Calculated properties

At the DFT-PBEsol level, P diffusion along the coincidence-site-lattice interface between Cu(111) and β-Si3N4(0001) (surface cell ratio 9:1, misorientation 0°, ε1 = -0.3% and ε2 = -0.3% in Si3N4) (remark: the same calculation in r2SCAN missed its lab check; an idealized interface) shows a total activation energy for diffusion along [-101] of 1.70 eV and a total activation energy for diffusion along [1-21] of 1.70 eV.
According to DFT-r2SCAN, Si diffusion along the Σ13 (510)[001] symmetric tilt grain boundary in fcc Al (remark: this method missed its lab check) has a total activation energy for diffusion along [1-50] of 1.49 eV.